Calculated properties

With r2SCAN, we obtain for tetragonal Ni7GeSb2 (I4/mmm) a DOS(E_F) (with SOC) of 0.29 per eV per atom.
With HSE06, we obtain for monoclinic NaAlSe2 (C2/c) a calculated minimum direct energy gap of 3.35 eV and a calculated E_gap with SO coupling of 3.35 eV.
With HSE06, we obtain for Sr2NpN3 (Cmc21) a calculated energy gap of 2.0 eV.
Calculations on monoclinic CsRbSnS3 (C2/m) with r²SCAN+rVV10 yield a number of electrons in occupied 5p states per Cs atom of 6.0, a centre of gravity of the occupied Cs 5p states with respect to the top of the valence band of -7.25 eV, a number of electrons in occupied 4p states per Rb atom of 6.0, a centre of gravity of the occupied Rb 4p states with respect to the top of the valence band of -9.72 eV, a number of electrons in occupied 5s states per Sn atom of 1.1 and a centre of gravity of the occupied Sn 5s states with respect to the top of the valence band of -7.73 eV.
With r2SCAN, we obtain for orthorhombic YNiIr2Si2 (Imma) a bulk elastic modulus of 200 GPa.
Calculations on PtZnSn (Pnma) with r2SCAN yield an imaginary part of the interband dielectric function at 3 eV of 8.3 and an imaginary part of the interband dielectric function at 5 eV of 4.5.
Calculations on Ti2Co2Ga (Immm) with r2SCAN yield a Ti 3d partial density of states at the Fermi level per eV per Ti atom of 0.68, a Co 3d partial density of states at the Fermi level per eV per Co atom of 0.51, a Ga 4s partial density of states at the Fermi level per eV per Ga atom of 0.025 and a Ga 4p partial density of states at the Fermi level per eV per Ga atom of 0.27.
Calculations on rhombohedral Sr3Ca3SnS8 (R-3m) with r²SCAN+rVV10 yield a first-neighbor distance r(Sn–S) of 2.61 Å, a first-neighbor distance r(Ca–S) of 2.85 Å and a first-neighbor distance r(Sr–S) of 2.95 Å.
With r2SCAN, we obtain for Sc2RuAuC (P4/mmm) a shear modulus of elasticity of 69.9 GPa, a Young modulus of 181 GPa, a Poisson coefficient of 0.30, a crystallographic density D_x of 8.32 g/cm3, a K of 138 GPa and a Ranganathan–Ostoja-Starzewski anisotropy index of 1.4.
Calculations on the Mössbauer hyperfine parameters of 155Gd in tetragonal FrGdSe4 (P4/nbm) with r²SCAN+rVV10 yield a Gd Mössbauer isomer shift with respect to a source in SmPd3 of 0.58 mm/s, a Gd Mössbauer quadrupole coupling constant e²qQ of 1.50 mm/s, an electric field gradient V_zz at Gd of 3.41 ×10²¹ V/m² and a Gd quadrupolar asymmetry parameter η_Q of 0.00.
With r2SCAN, we obtain for orthorhombic Ag2BiF5 (Pnma) an electron effective mass along [010] of 0.87 m0, an effective electron mass in the a direction of 2.7 m0 and an electron mass parallel to the c-axis of 6.2 m0.
With r²SCAN+rVV10, we obtain for triclinic C22H4F8O2 (P-1) an energy separation between the two highest valence bands of 0.06 eV.